Calculated properties

When Si–N bond cleavage by aqueous HF₂⁻ in the silicon nitride cluster model SiF₃-NHSiH₃ (4 added explicit waters, c(etchant) = 1 mol/L, associative path instead of the lowest path located) is calculated with LC-ωPBE-D3(BJ)/SMD//B3LYP-D4 (remark: this method missed its lab check; ωB97M-V's Si-N barriers are far below those from measured etch rates), the free energy of activation ΔG_act (25 °C, max. rise from reactants or any prior minimum) is 33.8 kJ/mol. We ran LC-ωPBE-D3(BJ)/SMD//B3LYP-D4 on Si–H bond cleavage in Si(SiH₃)₃-H (Si cluster model) by H2O in aqueous solution (1 further explicit water, in pure water, direct path with no adduct) (remark: this method missed its lab check) and found that its free energy of activation ΔG_act (25 °C, max. rise from reactants or any prior minimum) is 181.2 kJ/mol and its common logarithm of the transition-state theory (TST) rate per bond per second in pure water at 25 °C is -18.9. We ran LC-ωPBE-D3(BJ)/SMD//B3LYP-D4 on the Si(NHSiH₃)(NH₂)₂-NH₂ + H₃PO₄ reaction in water (Si–N bond breaking, silicon nitride cluster model) (explicit solvation by 3 further H2O, 1 mol dm⁻³ etchant, by an associative mechanism) (remark: this method missed its lab check; ωB97M-V's Si-N barriers are far below those from measured etch rates) and found that its Gibbs free energy barrier at 25 °C (largest rise from the reactants or any preceding minimum, including off-path minima) is 42.8 kJ/mol. We ran PBE0-D3(BJ)/SMD//B3LYP-D4 on the aqueous cleavage of the Si-O bond of SiF3-OSi(OH)3 (a cluster model of SiO2) by OH⁻ (1 further explicit water, etchant at 1 mol/L, a second alternative to the lowest path found, associative path) (remark: this method missed its lab check; with so few waters the barrier may be far off) and found that its free energy of activation ΔG_act (25 °C, max. rise from reactants or any prior minimum) is 93.6 kJ/mol. We ran ωB97M-V/C-PCM//B3LYP-D4 on HF₂⁻-induced Si–O bond scission in Si(CH₃)(OH)₂–OSiH₃ (low-k OSG cluster model) in aqueous solution (1 extra explicit H2O, etchant concentration 1 mol/L, stepwise via adduct) (remark: this method missed its lab check; with so few waters the barrier may be far off) and found that its free energy of activation ΔG_act (25 °C, max. rise from reactants or any prior minimum) is 55.4 kJ/mol and its log10 of the reaction rate per bond in 1/s from the Eyring equation at 25 °C with 1 M etchant is 3.1. When the H₃PO₄-assisted Si-N hydrolysis step in aqueous etching of SiCN (modeled by the Si(OH)₃-N(CH₃)₂ cluster) (explicit solvation by 3 further H2O, 1 mol dm⁻³ etchant, by an associative mechanism) is calculated with ωB97M-V/SMD//B3LYP-D4 (remark: this method missed its lab check; ωB97M-V's Si-N barriers are far below those from measured etch rates), the free energy of activation ΔG_act (25 °C, max. rise from reactants or any prior minimum) is 17.4 kJ/mol and the log10 of the reaction rate per bond in 1/s from the Eyring equation at 25 °C with 1 M etchant is 9.7. We ran ωB97M-V/C-PCM//B3LYP-D4 on the reaction of OH⁻ with SiF₃-CH₂F in water that breaks the Si-C bond (cluster model of an as-made or post-plasma low-k film) (explicit solvation by 3 further H2O, 1 mol dm⁻³ etchant, by an associative mechanism) (remark: this method missed its lab check) and found that its free energy of activation ΔG_act (25 °C, max. rise from reactants or any prior minimum) is 128.6 kJ/mol and its log10 of the reaction rate per bond in 1/s from the Eyring equation at 25 °C with 1 M etchant is -9.7. When the reaction of HF with Sn(OH)₃–OSn(OH)₃ (model compound for SnO₂) that cleaves the Sn–O linkage in aqueous solution (alternative path (not the lowest found) with the incoming ligand adding to the metal first, 2 extra explicit waters, 1 M etchant) is calculated with ωB97M-V/C-PCM//B3LYP-D4 (remark: this method missed its lab check; the metal has fewer neighbors than in many solids, so may react far more easily than its film; the metal may hold too few waters; ωB97M-V's barriers on metals are below measured ones; forms with a further bridge, which can be much lower, were left out), the free energy of activation ΔG_act (25 °C, max. rise from reactants or any prior minimum) is 47.5 kJ/mol.